Computed values

r2SCAN+rVV10 predicts that NiSb4Te7 (P-3m1) (under an applied pressure of 2 GPa) has a ΔV/V_0 of -5.299 %.

DFT (r2SCAN) predicts that AuGeSb (F-43m) (under uniaxial strain of +2% in the [110] direction) has a cell volume per atom of 23.5 Å3/atom.

PET-OMat-S (machine-learned potential) predicts that YRu3AlSb (P-6m2) has a cell volume per atom of 18.3 Å3/atom.

PET-OMat-S (machine-learned potential) predicts that Y4Pd2ZnGa (R-3m) has a bulk modulus K of 73 GPa.